- orthorhombic CrFeH in Pmma, No. 51: rVV10 lowest optical phonon at the zone centre (negative if imaginary) 171.9 cm⁻¹
- rutile SnO2 in P42/mnm, No. 136: RPA@r2SCAN energy relative to the Fd-3m structure -272.9 meV/atom
- tetragonal Zr5WZn2 in I4/mmm, No. 139: PET-OMAD-S (machine-learned potential) volume 19 Å³/atom
- trigonal Sr6Pt2Au in P-31m, No. 162, under biaxial strain of +1.2% in the (0001) plane: MS-PBEl (remark: doubtful: the k-mesh, or the interpolation on it, may be too coarse) density of states within about 0.2 eV of the Fermi level 0.548 states/eV per atom